Calculated properties

KPd3Hg2 (11-20) in P6/mmm
functional: r2SCAN
E_surf: 0.82 J/m2

MnFe8 (321) in I4/mmm
functional: r2SCAN
E_surf: 2.57 J/m2

InSn2Bi (211) in I-42d
functional: r2SCAN+rVV10
E_surf: 0.57 J/m2

SrAl12 (310) in I4/mmm
functional: r2SCAN
E_surf: 0.90 J/m2

Ta2P4O15 in P21, (012) surface
functional: r2SCAN
remark: may be polar
E_surf: 0.87 J/m2

AsSe2 in C2/m, (311) surface
functional: r2SCAN+D4
E_surf: 0.27 J/m2

Mo2BeB (102) in Amm2
functional: r2SCAN
E_surf: 3.49 J/m2

ordered In0.125Ga0.875Sb (100) in F-43m
functional: r2SCAN+rVV10
E_surf: 0.81 J/m2

ScCu (001) in Pnma
functional: r2SCAN
E_surf: 1.48 J/m2

ordered Hf0.25Zr0.75 (10-10) in P6_3/mmc
functional: r2SCAN
E_surf: 1.83 J/m2

As3Te4 (0001) in R-3m
functional: r2SCAN+rVV10
E_surf: 0.21 J/m2

Mn3N in P6322, (10-11) surface
functional: r2SCAN
E_surf: 1.65 J/m2